DFT results

NbNaO3 (space group Pc, no. 7) was studied in r2SCAN, where its highest longitudinal piezoelectric stress constant equals 7.59 C/m2, its maximum longitudinal piezoelectric strain coefficient equals 156.0 pC/N, its largest g33 over all crystal orientations equals 87.4 mV m/N, its maximum shear piezoelectric coefficient equals 299.9 pC/N, its hydrostatic piezoelectric coefficient dh equals 25.4 pC/N and its largest squared coupling factor of the longitudinal thickness mode equals 43.6 %.